| formula | symmetry | functional | result |
|---|---|---|---|
| Nb3GaSi | Cmmm, orthorhombic | r²SCAN | bare Drude plasma energy 3.04 eV; smallest principal Drude plasma energy ħω_p 2.88 eV; ħω of the lowest plasmon 19.52 eV; total solar absorptance of an opaque surface 45 %; light transmittance τv of a 10 nm layer 23 %; hyperbolic bandwidth 0.00 eV |
| BaPt2Sn | Pnma, orthorhombic | r²SCAN | bare Drude plasma energy 3.05 eV; smallest principal Drude plasma energy ħω_p 2.33 eV; ħω of the lowest plasmon 10.89 eV; plasmonic FOM (−Re ε/Im ε) at 633 nm 0.11; total solar absorptance of an opaque surface 46 %; light transmittance τv of a 10 nm layer 29 % |
| CaCo2B2 | I4/mmm | r²SCAN | bare Drude plasma energy 2.17 eV; smallest principal Drude plasma energy ħω_p 1.70 eV; ħω of the lowest plasmon 15.14 eV; total solar absorptance of an opaque surface 53 %; light transmittance τv of a 10 nm layer 44 %; hyperbolic bandwidth 0.00 eV |
| Ca5Au2In | I4/mcm, tetragonal | r²SCAN | bare Drude plasma energy 2.54 eV; ħω of the lowest plasmon 10.39 eV; plasmonic FOM (−Re ε/Im ε) at 633 nm 0.80; total solar absorptance of an opaque surface 34 %; light transmittance τv of a 10 nm layer 39 %; hyperbolic bandwidth 0.00 eV |
| Ni2Ge3 | Pnma, orthorhombic | r²SCAN | bare Drude plasma energy 3.92 eV; smallest principal Drude plasma energy ħω_p 1.94 eV; ħω of the lowest plasmon 18.53 eV; total solar absorptance of an opaque surface 40 %; light transmittance τv of a 10 nm layer 17 %; hyperbolic bandwidth 0.04 eV |
| CoBe5 | F-43m | r²SCAN | bare Drude plasma energy 4.96 eV; ħω of the lowest plasmon 21.07 eV; total solar absorptance of an opaque surface 48 %; light transmittance τv of a 10 nm layer 25 %; mean imaginary part of the interband dielectric function from 800 to 2500 nm 16 |
| PdCu2Zn3 | P4/mmm, tetragonal | r²SCAN | bare Drude plasma energy 8.15 eV; smallest principal Drude plasma energy ħω_p 7.58 eV; ħω of the lowest plasmon 13.07 eV; plasmonic FOM (−Re ε/Im ε) at 633 nm 3.0; total solar absorptance of an opaque surface 20 %; light transmittance τv of a 10 nm layer 49 % |
| La8PtSe4S3 | R-3m, rhombohedral | r2SCAN+rVV10 | bare Drude plasma energy 2.45 eV; smallest principal Drude plasma energy ħω_p 2.40 eV; ħω of the lowest plasmon 11.53 eV; plasmonic FOM (−Re ε/Im ε) at 633 nm 0.48; total solar absorptance of an opaque surface 53 %; light transmittance τv of a 10 nm layer 73 % |
| Mg2Fe3Ge | P6_3/mmc, hexagonal | r²SCAN | bare Drude plasma energy 1.52 eV; smallest principal Drude plasma energy ħω_p 1.35 eV; ħω of the lowest plasmon 16.43 eV; total solar absorptance of an opaque surface 45 %; light transmittance τv of a 10 nm layer 19 %; hyperbolic bandwidth 0.00 eV |
| PdCu2Zn | I-4m2 | r²SCAN | bare Drude plasma energy 7.64 eV; smallest principal Drude plasma energy ħω_p 6.92 eV; ħω of the lowest plasmon 10.23 eV; plasmonic FOM (−Re ε/Im ε) at 633 nm 0.87; total solar absorptance of an opaque surface 27 %; light transmittance τv of a 10 nm layer 33 % |
| Sr2Rh4Sn3Sb | P-4m2, tetragonal | r²SCAN | bare Drude plasma energy 3.52 eV; smallest principal Drude plasma energy ħω_p 2.19 eV; ħω of the lowest plasmon 12.91 eV; plasmonic FOM (−Re ε/Im ε) at 633 nm 0.58; total solar absorptance of an opaque surface 39 %; light transmittance τv of a 10 nm layer 40 % |
| TiNiCuZn | F-43m, cubic | r²SCAN | bare Drude plasma energy 4.13 eV; ħω of the lowest plasmon 14.68 eV; total solar absorptance of an opaque surface 44 %; light transmittance τv of a 10 nm layer 21 %; mean imaginary part of the interband dielectric function from 800 to 2500 nm 35 |